Relaxed structures from a DFT study of Be on Si's site at the Si core of the basal 90° Shockley partial in SiC (P63mc)

They can include metastable forms and reference structures, such as a clean host or a free molecule. Learned potentials proposed many of the starting structures, and made any amorphous part.

The defect in the dipole's cell (BeC448Si447, charge +1, net moment 1 μB), relaxed in r2SCAN:
896
Lattice="19.5527 -20.1928 -1.5565 17.7566 20.1928 1.5522 0 0 12.3107" pbc="T T T"
Si 8.975 -2.384 -0.185
C 8.889 -5.501 -0.064
C 17.566 -17.966 -0.008
Si 19.362 -17.342 -0.004
C 19.447 -15.45 -0.007
Si 15.935 -14.792 -0.005
Si 21.238 -14.825 -0.009
C 15.967 -12.904 -0.008
C 21.279 -12.922 -0.012
Si 14.205 -12.27 -0.01
Si 19.509 -12.288 -0.011
Si 24.85 -12.313 -0.019
C 14.204 -10.399 -0.012
C 19.519 -10.396 -0.011
C 24.864 -10.401 -0.015
Si 12.429 -9.785 -0.015
Si 17.742 -9.765 -0.011
Si 23.083 -9.758 -0.013
Si 28.432 -9.768 -0.016
C 12.413 -7.913 -0.02
C 17.722 -7.873 -0.012
C 23.078 -7.845 -0.011
C 28.442 -7.837 -0.01
Si 8.883 -7.349 -0.036
Si 14.172 -7.28 -0.013
Si 19.491 -7.242 -0.011
Si 24.861 -7.201 -0.011
Si 30.235 -7.217 -0.013
C 14.133 -5.403 -0.01
C 19.441 -5.351 -0.01
C 24.838 -5.284 -0.008
C 30.262 -5.301 -0.012
Si 10.645 -4.884 -0.02
Si 5.407 -4.81 -0.021
Si 15.878 -4.747 -0.008
Si 21.206 -4.708 -0.013
Si 32.082 -4.703 -0.004
Si 26.628 -4.614 0.02
C 10.654 -3.054 -0.01
C 5.486 -2.924 -0.018
C 15.78 -2.856 -0.002
C 21.097 -2.812 -0.018
C 32.165 -2.795 -0.002
Si 13.993 -2.253 0.001
Si 3.785 -2.237 0.013
Si 19.276 -2.199 -0.011
Si 24.679 -2.12 -0.006
Si 30.381 -2.149 -0.005
C 13.793 -0.366 0.026
C 19.075 -0.313 -0.01
C 35.99 -0.304 0
C 30.646 -0.248 -0.014
C 26.594 -2.665 0.063
C 4.047 -0.345 0.075
Si 5.928 0.243 0.125
Si 11.996 0.229 0.071
Si 27.241 0.561 0.357
Si 9.407 0.204 1.202
C 8.07 -3.025 1.362
Si 25.127 0.538 1.39
C 8.968 2.095 1.413
C 20.221 -17.98 1.539
Si 22.033 -17.363 1.54
C 22.113 -15.467 1.532
C 16.801 -15.432 1.532
Si 23.915 -14.853 1.523
Si 18.581 -14.807 1.531
C 13.324 -12.878 1.53
C 18.62 -12.912 1.529
C 23.95 -12.941 1.522
Si 16.855 -12.279 1.529
Si 22.176 -12.297 1.526
C 11.549 -10.404 1.525
C 16.859 -10.397 1.527
C 22.189 -10.396 1.526
C 27.538 -10.413 1.522
Si 9.772 -9.8 1.521
Si 15.084 -9.773 1.527
Si 20.408 -9.762 1.528
Si 25.759 -9.759 1.524
C 9.765 -7.938 1.51
C 15.064 -7.891 1.525
C 20.393 -7.862 1.528
C 25.762 -7.835 1.528
Si 11.53 -7.321 1.525
Si 16.826 -7.255 1.528
Si 22.169 -7.227 1.527
Si 27.548 -7.194 1.531
C 6.255 -5.453 1.516
C 11.511 -5.461 1.528
C 16.777 -5.37 1.53
C 22.125 -5.329 1.527
C 27.557 -5.27 1.541
Si 8.029 -4.874 1.457
Si 13.244 -4.785 1.528
Si 18.531 -4.726 1.529
Si 23.899 -4.677 1.525
Si 29.383 -4.668 1.539
C 2.882 -2.869 1.544
C 13.171 -2.894 1.54
C 18.423 -2.832 1.53
C 23.795 -2.777 1.518
C 29.455 -2.767 1.547
Si 6.37 -2.357 1.527
Si 11.398 -2.31 1.525
Si 16.618 -2.216 1.538
Si 21.956 -2.176 1.52
Si 33.116 -2.183 1.541
C 21.734 -0.292 1.506
C 33.352 -0.286 1.524
Si 19.92 0.329 1.526
Si 35.157 0.336 1.538
C 14.39 2.177 1.548
C 19.739 2.22 1.533
C 24.921 2.385 1.541
Si 5.177 2.795 1.546
Si 10.755 2.756 1.515
Si 16.162 2.821 1.542
Si 21.48 2.866 1.528
C 5.244 4.696 1.537
C 10.689 4.658 1.53
C 16.073 4.711 1.54
C 21.403 4.749 1.537
C 31.917 4.781 1.549
Si 7.054 5.305 1.509
Si 12.471 5.313 1.538
Si 17.842 5.355 1.538
Si 23.15 5.409 1.541
Si 28.423 5.47 1.55
C 7.075 7.227 1.527
C 12.444 7.224 1.54
C 17.801 7.25 1.54
C 23.12 7.286 1.542
C 28.425 7.33 1.542
Si 10.654 7.85 1.537
Si 16.014 7.868 1.541
Si 21.343 7.89 1.54
Si 26.65 7.925 1.544
C 10.658 9.769 1.542
C 16.007 9.764 1.543
C 21.329 9.767 1.54
C 26.644 9.783 1.536
Si 14.229 10.399 1.544
Si 19.557 10.397 1.542
Si 24.866 10.389 1.538
C 14.249 12.308 1.548
C 19.57 12.288 1.545
C 24.865 12.255 1.534
Si 16.038 12.928 1.548
Si 21.346 12.901 1.542
C 21.386 14.783 1.544
Si 27.666 -2.093 1.598
C 11.159 -0.42 1.592
C 1.332 -0.317 1.557
C 16.407 -0.331 1.555
Si 3.144 0.302 1.571
Si 14.58 0.285 1.581
Si 29.936 0.395 1.573
C 3.345 2.193 1.554
C 30.083 2.288 1.569
Si 31.854 2.899 1.558
Si 26.66 3.012 1.591
C 26.663 4.861 1.569
C 16.091 14.824 1.552
Si 17.888 15.449 1.552
C 17.995 17.347 1.559
Si 16.247 17.992 1.558
C 28.178 -0.237 1.744
C 6.741 -0.521 1.76
C 8.275 -0.525 2.472
Si 8.807 -2.355 2.905
Si 8.882 -7.335 3.044
C 8.878 -5.476 3.019
Si 10.618 -4.828 3.049
Si 24.691 -2.123 3.032
C 24.421 -0.237 2.977
Si 22.574 0.363 3.031
Si 7.94 2.718 2.972
C 7.952 4.64 3.026
C 17.564 -17.965 3.076
Si 19.358 -17.341 3.076
C 19.445 -15.449 3.071
Si 15.947 -14.778 3.071
Si 21.236 -14.823 3.069
C 15.974 -12.895 3.069
C 21.278 -12.922 3.066
Si 14.208 -12.271 3.069
Si 19.508 -12.288 3.068
Si 24.852 -12.315 3.058
C 14.206 -10.401 3.067
C 19.519 -10.396 3.067
C 24.865 -10.402 3.063
Si 12.432 -9.79 3.064
Si 17.741 -9.766 3.067
Si 23.083 -9.759 3.065
Si 28.432 -9.766 3.064
C 12.419 -7.923 3.059
C 17.721 -7.873 3.067
C 23.077 -7.847 3.066
C 28.441 -7.835 3.072
Si 14.175 -7.281 3.063
Si 19.491 -7.242 3.067
Si 24.858 -7.204 3.066
Si 30.234 -7.213 3.078
C 14.136 -5.404 3.063
C 19.441 -5.351 3.068
C 24.834 -5.29 3.064
C 30.261 -5.294 3.089
Si 5.407 -4.816 3.066
Si 15.878 -4.745 3.069
Si 21.205 -4.708 3.065
Si 32.085 -4.704 3.08
Si 26.623 -4.629 3.068
C 5.491 -2.938 3.074
C 10.576 -2.934 3.055
C 15.777 -2.852 3.075
C 21.096 -2.812 3.062
C 32.177 -2.805 3.089
C 26.576 -2.693 3.063
Si 3.78 -2.247 3.084
Si 13.985 -2.247 3.084
Si 19.276 -2.2 3.068
Si 30.41 -2.12 3.086
C 13.709 -0.365 3.138
C 3.964 -0.349 3.115
C 19.077 -0.314 3.066
C 30.818 -0.251 3.054
C 35.988 -0.303 3.09
Si 5.761 0.24 3.149
Si 0.495 0.321 3.102
Si 17.265 0.312 3.081
Si 32.561 0.362 3.079
C 6.063 2.13 3.069
C 11.667 2.12 3.086
C 17.082 2.204 3.078
C 22.362 2.247 3.071
C 32.706 2.255 3.087
C 27.527 2.387 3.133
Si 13.459 2.781 3.088
Si 18.835 2.843 3.072
Si 24.072 2.936 3.083
Si 34.481 2.873 3.085
Si 29.276 3.01 3.097
C 13.38 4.679 3.079
C 18.748 4.729 3.076
C 24.033 4.805 3.091
C 29.299 4.858 3.083
Si 9.758 5.276 3.065
Si 15.161 5.333 3.08
Si 20.505 5.375 3.076
Si 31.069 5.444 3.086
Si 25.779 5.461 3.097
C 9.757 7.205 3.075
C 15.124 7.237 3.08
C 20.466 7.263 3.078
C 25.768 7.322 3.086
Si 7.976 7.859 3.069
Si 13.334 7.857 3.081
Si 18.685 7.878 3.079
Si 23.993 7.911 3.081
Si 29.31 7.928 3.082
C 13.333 9.764 3.083
C 18.672 9.765 3.081
C 23.982 9.775 3.077
Si 11.553 10.413 3.083
Si 16.898 10.398 3.083
Si 22.21 10.394 3.079
C 11.568 12.337 3.088
C 16.917 12.297 3.086
C 22.215 12.274 3.08
Si 13.366 12.944 3.088
Si 18.698 12.918 3.085
Si 23.989 12.872 3.073
C 13.41 14.846 3.092
C 18.749 14.809 3.089
Si 20.536 15.429 3.086
Si 15.22 15.463 3.093
C 15.323 17.363 3.097
Si 18.904 17.979 3.099
Si 11.826 0.22 3.187
Si 27.875 0.579 3.418
Si 8.338 0.214 4.294
C 8.056 -3.004 4.496
Si 29.963 0.55 4.5
C 8.795 2.081 4.503
C 20.216 -17.979 4.616
Si 22.028 -17.36 4.616
C 22.111 -15.466 4.607
C 16.796 -15.435 4.611
Si 23.914 -14.852 4.599
Si 18.577 -14.809 4.611
C 13.321 -12.885 4.608
C 18.618 -12.914 4.608
C 23.949 -12.94 4.598
Si 16.854 -12.279 4.609
Si 22.175 -12.297 4.603
C 11.549 -10.406 4.603
C 16.858 -10.397 4.608
C 22.189 -10.396 4.604
C 27.537 -10.413 4.599
Si 9.773 -9.802 4.597
Si 15.084 -9.772 4.606
Si 20.408 -9.762 4.606
Si 25.759 -9.759 4.602
C 9.766 -7.94 4.583
C 15.064 -7.889 4.604
C 20.394 -7.86 4.606
C 25.76 -7.834 4.606
Si 11.529 -7.319 4.589
Si 16.826 -7.255 4.606
Si 22.171 -7.225 4.605
Si 27.543 -7.187 4.61
C 6.256 -5.459 4.598
C 11.509 -5.455 4.581
C 16.776 -5.369 4.607
C 22.129 -5.325 4.605
C 27.533 -5.25 4.62
Si 8.02 -4.865 4.556
Si 13.25 -4.796 4.602
Si 18.531 -4.726 4.607
Si 23.906 -4.674 4.602
Si 29.335 -4.613 4.612
C 2.884 -2.864 4.625
C 13.185 -2.916 4.611
C 18.423 -2.832 4.608
C 23.82 -2.765 4.592
C 29.329 -2.632 4.612
Si 11.417 -2.363 4.625
Si 6.374 -2.298 4.61
Si 16.62 -2.217 4.614
Si 21.964 -2.176 4.597
Si 33.119 -2.177 4.622
C 16.422 -0.331 4.62
C 21.733 -0.292 4.578
C 33.344 -0.283 4.634
Si 14.606 0.287 4.638
Si 19.914 0.33 4.6
Si 35.146 0.338 4.634
Si 25.122 0.398 4.562
C 3.358 2.188 4.639
C 14.406 2.18 4.621
C 19.732 2.22 4.612
C 24.962 2.291 4.613
C 30.139 2.398 4.624
Si 10.685 2.683 4.598
Si 5.197 2.781 4.63
Si 16.17 2.824 4.618
Si 21.47 2.868 4.608
Si 31.89 2.944 4.624
Si 26.664 2.998 4.644
C 10.655 4.618 4.61
C 5.251 4.686 4.617
C 16.078 4.713 4.617
C 21.399 4.751 4.615
C 26.66 4.849 4.636
C 31.937 4.813 4.622
Si 7.061 5.291 4.588
Si 12.454 5.293 4.615
Si 17.845 5.356 4.616
Si 23.142 5.421 4.619
Si 28.423 5.462 4.627
C 7.077 7.219 4.604
C 12.436 7.213 4.617
C 17.802 7.251 4.618
C 23.116 7.293 4.62
C 28.425 7.325 4.622
Si 10.652 7.85 4.615
Si 16.015 7.869 4.619
Si 21.34 7.893 4.618
Si 26.65 7.926 4.622
C 10.657 9.769 4.62
C 16.008 9.764 4.621
C 21.327 9.769 4.618
C 26.643 9.782 4.613
Si 14.23 10.401 4.622
Si 19.556 10.398 4.62
Si 24.867 10.391 4.615
C 14.25 12.309 4.626
C 19.569 12.288 4.623
C 24.866 12.259 4.611
Si 16.039 12.928 4.626
Si 21.344 12.9 4.621
C 16.092 14.824 4.631
C 21.385 14.781 4.623
Si 17.888 15.45 4.63
C 17.996 17.349 4.638
Si 16.247 17.992 4.639
Si 27.381 -2.081 4.655
C 6.591 -0.402 4.69
C 1.344 -0.317 4.652
C 26.875 -0.24 4.731
Si 3.171 0.298 4.673
C 11.029 -0.533 4.835
C 9.485 -0.553 5.512
Si 8.975 -2.384 5.97
Si 15.93 -14.795 6.147
Si 21.236 -14.826 6.147
C 15.965 -12.906 6.146
C 21.278 -12.923 6.144
Si 14.203 -12.273 6.146
Si 19.508 -12.289 6.146
Si 24.85 -12.314 6.136
C 14.203 -10.401 6.144
C 19.519 -10.397 6.145
C 24.864 -10.401 6.141
Si 12.429 -9.786 6.141
Si 17.741 -9.766 6.146
Si 23.082 -9.759 6.143
Si 28.432 -9.766 6.139
C 12.413 -7.913 6.136
C 17.722 -7.873 6.145
C 23.075 -7.848 6.144
C 28.44 -7.835 6.146
Si 8.883 -7.349 6.119
Si 14.172 -7.28 6.143
Si 19.491 -7.241 6.145
Si 24.856 -7.205 6.145
Si 30.231 -7.21 6.141
C 8.89 -5.501 6.092
C 14.133 -5.403 6.145
C 19.442 -5.35 6.145
C 24.829 -5.292 6.148
C 30.253 -5.287 6.14
Si 10.645 -4.885 6.136
Si 5.407 -4.81 6.135
Si 15.878 -4.747 6.147
Si 21.207 -4.708 6.144
Si 32.073 -4.691 6.148
C 10.654 -3.054 6.146
C 5.487 -2.924 6.138
C 21.1 -2.809 6.141
C 32.145 -2.782 6.147
Si 19.277 -2.199 6.147
Si 30.357 -2.107 6.141
C 24.301 -0.261 6.104
C 30.607 -0.21 6.121
Si 22.516 0.362 6.131
Si 32.465 0.376 6.146
C 11.693 2.121 6.141
C 22.359 2.249 6.145
Si 7.952 2.721 6.091
Si 24.074 2.941 6.134
C 7.956 4.643 6.126
Si 9.759 5.28 6.144
Si 7.976 7.859 6.146
C 17.554 -17.967 6.154
Si 19.356 -17.343 6.154
C 19.443 -15.451 6.15
Si 26.616 -4.631 6.178
C 15.781 -2.856 6.153
C 26.559 -2.699 6.225
Si 13.993 -2.253 6.157
Si 3.785 -2.237 6.169
Si 24.663 -2.137 6.159
C 13.793 -0.366 6.181
C 4.047 -0.345 6.231
C 19.079 -0.312 6.15
C 35.982 -0.303 6.172
Si 11.996 0.229 6.225
Si 0.482 0.323 6.18
Si 17.256 0.311 6.164
C 6.095 2.14 6.186
C 17.079 2.203 6.16
C 32.683 2.257 6.166
C 27.512 2.375 6.185
Si 13.471 2.793 6.152
Si 18.834 2.841 6.155
Si 34.469 2.869 6.166
Si 29.27 2.971 6.165
C 13.385 4.686 6.154
C 18.747 4.728 6.156
C 24.033 4.804 6.151
C 29.29 4.832 6.166
Si 15.163 5.337 6.154
Si 20.504 5.374 6.156
Si 31.061 5.434 6.161
Si 25.782 5.457 6.17
C 9.758 7.208 6.152
C 15.126 7.239 6.157
C 20.466 7.262 6.157
C 25.769 7.319 6.161
Si 13.335 7.856 6.155
Si 18.684 7.878 6.158
Si 23.994 7.91 6.158
Si 29.309 7.926 6.16
C 13.333 9.763 6.159
C 18.672 9.765 6.159
C 23.983 9.775 6.155
Si 11.554 10.41 6.16
Si 16.898 10.398 6.161
Si 22.21 10.394 6.157
C 11.572 12.33 6.166
C 16.917 12.298 6.165
C 22.216 12.272 6.158
Si 13.367 12.945 6.167
Si 18.698 12.919 6.163
Si 23.99 12.869 6.152
C 13.412 14.846 6.174
C 18.749 14.81 6.168
Si 20.536 15.431 6.166
Si 15.22 15.464 6.171
C 15.325 17.364 6.178
Si 18.905 17.98 6.181
Si 5.928 0.243 6.28
Si 27.251 0.567 6.37
Si 9.408 0.205 7.357
C 8.071 -3.025 7.517
Si 8.029 -4.874 7.612
Si 25.053 0.548 7.584
C 8.968 2.095 7.568
C 20.218 -17.982 7.694
Si 22.032 -17.364 7.695
C 22.112 -15.468 7.687
C 16.789 -15.437 7.688
Si 23.915 -14.853 7.679
Si 18.574 -14.81 7.687
C 13.321 -12.888 7.685
C 18.616 -12.915 7.685
C 23.95 -12.942 7.677
Si 16.851 -12.284 7.684
Si 22.175 -12.298 7.682
C 11.549 -10.407 7.681
C 16.857 -10.4 7.683
C 22.189 -10.397 7.682
C 27.538 -10.412 7.677
Si 9.773 -9.802 7.677
Si 15.083 -9.775 7.683
Si 20.408 -9.763 7.683
Si 25.759 -9.76 7.68
C 9.765 -7.939 7.665
C 15.064 -7.892 7.68
C 20.393 -7.862 7.684
C 25.761 -7.836 7.683
Si 11.53 -7.321 7.68
Si 16.826 -7.256 7.683
Si 22.169 -7.228 7.683
Si 27.546 -7.195 7.689
C 6.255 -5.454 7.671
C 11.51 -5.461 7.684
C 16.777 -5.37 7.685
C 22.124 -5.331 7.684
C 27.552 -5.271 7.699
Si 13.244 -4.785 7.683
Si 18.531 -4.726 7.685
Si 23.898 -4.681 7.687
Si 29.371 -4.659 7.692
C 2.882 -2.87 7.7
C 13.171 -2.894 7.695
C 18.422 -2.832 7.686
C 23.795 -2.779 7.689
C 29.427 -2.75 7.698
Si 6.371 -2.357 7.682
Si 11.398 -2.31 7.68
Si 16.617 -2.217 7.694
Si 21.955 -2.18 7.686
Si 33.092 -2.179 7.694
Si 27.626 -2.088 7.736
C 11.159 -0.42 7.747
C 1.333 -0.317 7.714
C 16.406 -0.331 7.711
C 21.733 -0.292 7.686
C 33.289 -0.28 7.696
Si 3.145 0.302 7.728
Si 14.579 0.285 7.736
Si 19.915 0.33 7.694
Si 35.126 0.338 7.703
Si 29.815 0.427 7.689
C 3.345 2.193 7.71
C 14.39 2.177 7.704
C 19.74 2.22 7.694
C 30.059 2.295 7.707
C 24.931 2.377 7.687
Si 5.177 2.795 7.702
Si 10.755 2.756 7.67
Si 16.161 2.821 7.698
Si 21.48 2.87 7.691
Si 31.835 2.898 7.7
Si 26.682 3.005 7.746
C 5.244 4.696 7.692
C 10.689 4.658 7.685
C 16.073 4.711 7.695
C 21.403 4.75 7.695
C 31.91 4.779 7.701
C 26.661 4.856 7.708
Si 7.054 5.305 7.664
Si 12.471 5.313 7.693
Si 17.842 5.355 7.695
Si 23.151 5.408 7.699
Si 28.423 5.461 7.706
C 7.075 7.227 7.682
C 12.444 7.224 7.695
C 17.8 7.25 7.696
C 23.122 7.285 7.698
C 28.426 7.324 7.699
Si 10.654 7.85 7.693
Si 16.014 7.869 7.697
Si 21.343 7.89 7.696
Si 26.651 7.922 7.7
C 10.657 9.769 7.697
C 16.007 9.764 7.699
C 21.329 9.767 7.696
C 26.644 9.781 7.691
Si 14.229 10.4 7.7
Si 19.558 10.397 7.698
Si 24.867 10.388 7.693
C 14.249 12.308 7.705
C 19.571 12.288 7.701
C 24.866 12.254 7.689
Si 16.038 12.929 7.705
Si 21.346 12.901 7.698
C 16.09 14.825 7.71
C 21.387 14.783 7.7
Si 17.887 15.45 7.708
C 17.993 17.348 7.717
Si 16.243 17.993 7.717
C 28.022 -0.239 7.785
C 6.742 -0.522 7.915
C 8.276 -0.525 8.627
Si 8.808 -2.355 9.061
Si 7.941 2.717 9.127
C 17.553 -17.967 9.227
Si 19.354 -17.342 9.229
C 19.442 -15.451 9.226
Si 15.933 -14.792 9.227
Si 21.234 -14.824 9.224
C 15.967 -12.906 9.225
C 21.277 -12.922 9.221
Si 14.203 -12.276 9.224
Si 19.507 -12.289 9.223
Si 24.852 -12.315 9.214
C 14.205 -10.404 9.222
C 19.518 -10.397 9.222
C 24.865 -10.402 9.219
Si 12.431 -9.791 9.219
Si 17.741 -9.767 9.222
Si 23.084 -9.759 9.221
Si 28.432 -9.766 9.219
C 12.419 -7.924 9.214
C 17.721 -7.874 9.222
C 23.078 -7.847 9.222
C 28.44 -7.836 9.228
Si 8.883 -7.336 9.199
Si 14.174 -7.281 9.218
Si 19.49 -7.243 9.223
Si 24.86 -7.204 9.222
Si 30.232 -7.214 9.23
C 8.878 -5.477 9.175
C 14.136 -5.405 9.218
C 19.439 -5.352 9.224
C 24.838 -5.29 9.222
C 30.257 -5.296 9.239
Si 5.407 -4.816 9.221
Si 10.618 -4.829 9.204
Si 15.877 -4.745 9.224
Si 21.204 -4.71 9.222
Si 32.076 -4.699 9.233
Si 26.628 -4.623 9.233
C 5.492 -2.938 9.229
C 10.576 -2.934 9.211
C 15.776 -2.852 9.23
C 21.093 -2.816 9.221
C 32.152 -2.79 9.241
C 26.591 -2.683 9.238
Si 3.781 -2.247 9.238
Si 13.984 -2.247 9.239
Si 19.273 -2.201 9.226
Si 24.712 -2.135 9.202
Si 30.366 -2.141 9.246
C 19.068 -0.315 9.225
C 35.98 -0.303 9.24
C 24.488 -0.239 9.169
C 30.618 -0.239 9.242
Si 17.261 0.311 9.238
Si 22.581 0.368 9.212
Si 32.485 0.375 9.241
C 6.064 2.13 9.225
C 11.666 2.119 9.241
C 17.082 2.204 9.234
C 22.377 2.249 9.23
C 32.667 2.253 9.245
Si 13.458 2.781 9.243
Si 18.835 2.844 9.231
Si 34.462 2.869 9.242
Si 29.22 2.969 9.234
C 7.952 4.64 9.181
C 13.38 4.68 9.234
C 18.748 4.73 9.232
C 24.04 4.8 9.245
C 29.292 4.832 9.243
Si 9.758 5.276 9.22
Si 15.16 5.334 9.235
Si 20.505 5.376 9.233
Si 31.055 5.43 9.239
C 9.757 7.205 9.23
C 15.124 7.237 9.236
C 20.466 7.263 9.234
C 25.772 7.315 9.241
Si 7.976 7.859 9.225
Si 13.334 7.857 9.236
Si 18.684 7.879 9.235
Si 23.996 7.908 9.236
Si 29.309 7.923 9.238
C 13.332 9.765 9.239
C 18.672 9.765 9.236
C 23.984 9.773 9.232
Si 11.552 10.414 9.237
Si 16.898 10.399 9.238
Si 22.211 10.393 9.235
C 11.567 12.34 9.241
C 16.917 12.298 9.242
C 22.216 12.273 9.235
Si 13.363 12.949 9.242
Si 18.698 12.918 9.241
Si 23.99 12.872 9.228
C 18.749 14.809 9.245
C 13.404 14.854 9.246
Si 20.536 15.429 9.242
Si 15.214 15.467 9.247
C 13.708 -0.365 9.293
C 3.966 -0.35 9.269
Si 5.762 0.24 9.304
Si 11.825 0.22 9.342
Si 0.491 0.32 9.255
Be 27.578 0.63 9.326
C 27.504 2.367 9.258
Si 24.091 2.935 9.252
Si 25.79 5.451 9.254
C 15.308 17.37 9.252
Si 18.904 17.979 9.255
Si 8.339 0.214 10.449
C 9.766 -7.941 10.738
Si 11.529 -7.319 10.744
C 11.509 -5.455 10.736
Si 8.02 -4.865 10.711
C 8.056 -3.004 10.651
C 23.824 -2.768 10.748
C 21.728 -0.295 10.731
Si 25.258 0.431 10.734
C 8.795 2.081 10.658
Si 7.061 5.291 10.744
C 20.218 -17.98 10.766
Si 22.03 -17.36 10.769
C 22.112 -15.466 10.761
C 16.793 -15.437 10.766
Si 23.915 -14.851 10.753
Si 18.576 -14.81 10.765
C 13.321 -12.888 10.765
C 18.617 -12.915 10.763
C 23.95 -12.94 10.753
Si 16.852 -12.283 10.763
Si 22.175 -12.297 10.758
C 11.55 -10.406 10.758
C 16.857 -10.399 10.761
C 22.19 -10.396 10.76
C 27.538 -10.414 10.755
Si 9.773 -9.803 10.752
Si 15.083 -9.773 10.76
Si 20.408 -9.762 10.761
Si 25.759 -9.759 10.758
C 15.063 -7.89 10.758
C 20.395 -7.861 10.761
C 25.761 -7.834 10.761
Si 16.825 -7.255 10.761
Si 22.172 -7.225 10.761
Si 27.544 -7.188 10.767
C 6.256 -5.459 10.753
C 16.775 -5.37 10.763
C 22.131 -5.326 10.76
C 27.538 -5.253 10.778
Si 13.25 -4.796 10.757
Si 18.53 -4.727 10.763
Si 23.909 -4.673 10.758
Si 29.343 -4.631 10.773
C 2.884 -2.864 10.779
C 13.185 -2.916 10.767
C 18.42 -2.833 10.764
C 29.355 -2.674 10.781
Si 11.417 -2.363 10.781
Si 6.374 -2.298 10.765
Si 16.618 -2.217 10.769
Si 21.966 -2.179 10.753
Si 33.112 -2.182 10.773
Si 27.463 -2.043 10.811
C 6.591 -0.402 10.845
C 1.348 -0.318 10.801
C 16.418 -0.331 10.776
C 33.319 -0.284 10.77
Si 3.172 0.297 10.826
Si 14.604 0.287 10.794
Si 19.913 0.329 10.754
Si 35.139 0.336 10.777
Si 29.978 0.516 10.784
C 3.359 2.187 10.793
C 14.405 2.18 10.777
C 19.737 2.22 10.766
C 24.984 2.298 10.778
C 30.061 2.335 10.792
Si 10.685 2.683 10.754
Si 5.197 2.781 10.785
Si 16.169 2.824 10.773
Si 21.476 2.868 10.767
Si 31.854 2.918 10.785
Si 26.699 2.975 10.795
C 10.655 4.617 10.765
C 5.251 4.686 10.772
C 16.077 4.713 10.772
C 21.402 4.751 10.77
C 26.668 4.839 10.797
C 31.912 4.788 10.781
Si 12.454 5.293 10.77
Si 17.844 5.356 10.772
Si 23.147 5.419 10.775
Si 28.425 5.452 10.785
C 7.078 7.219 10.759
C 12.436 7.213 10.773
C 17.802 7.251 10.773
C 23.118 7.292 10.774
C 28.428 7.319 10.778
Si 10.652 7.85 10.77
Si 16.015 7.869 10.774
Si 21.341 7.892 10.773
Si 26.652 7.92 10.778
C 10.657 9.769 10.774
C 16.007 9.765 10.776
C 21.328 9.768 10.773
C 26.644 9.778 10.769
Si 14.229 10.402 10.776
Si 19.557 10.397 10.776
Si 24.869 10.389 10.77
C 14.249 12.311 10.779
C 19.57 12.287 10.778
C 24.867 12.258 10.766
Si 16.038 12.93 10.78
Si 21.345 12.9 10.776
C 16.089 14.827 10.783
C 21.386 14.781 10.778
Si 17.887 15.451 10.784
C 17.992 17.351 10.792
Si 16.241 17.993 10.791
C 27.245 -0.165 10.907
C 11.029 -0.533 10.991
C 9.485 -0.553 11.668
C 24.331 -0.255 12.216
Si 7.952 2.721 12.247
Si 0.487 0.322 12.327
Si 17.255 0.311 12.317
Si 22.549 0.355 12.261
Si 32.51 0.37 12.31
C 6.095 2.14 12.341
C 11.693 2.121 12.297
C 17.079 2.203 12.314
C 22.368 2.246 12.296
C 32.677 2.252 12.319
Si 13.47 2.793 12.307
Si 18.835 2.841 12.308
Si 24.083 2.941 12.301
Si 34.47 2.869 12.32
C 7.956 4.643 12.281
C 13.385 4.686 12.31
C 18.747 4.728 12.31
C 24.035 4.806 12.306
C 29.292 4.826 12.329
Si 9.759 5.28 12.3
Si 15.163 5.337 12.31
Si 20.505 5.374 12.31
Si 31.057 5.43 12.324
Si 25.787 5.451 12.326
C 9.758 7.208 12.307
C 15.126 7.238 12.312
C 20.466 7.262 12.312
C 25.771 7.316 12.318
Si 7.976 7.858 12.302
Si 13.335 7.856 12.31
Si 18.684 7.879 12.313
Si 23.995 7.908 12.313
Si 29.31 7.926 12.315
C 13.334 9.763 12.313
C 18.672 9.765 12.314
C 23.983 9.773 12.31
Si 11.555 10.409 12.314
Si 16.898 10.398 12.315
Si 22.211 10.393 12.312
C 11.573 12.328 12.319
C 16.916 12.298 12.318
C 22.216 12.272 12.313
Si 13.366 12.944 12.32
Si 18.698 12.919 12.318
Si 23.99 12.869 12.307
C 13.411 14.848 12.324
C 18.749 14.81 12.321
Si 20.536 15.431 12.32
Si 15.219 15.464 12.325
C 15.32 17.366 12.33
Si 18.906 17.979 12.334
C 27.51 2.384 12.386
Si 29.247 2.964 12.36
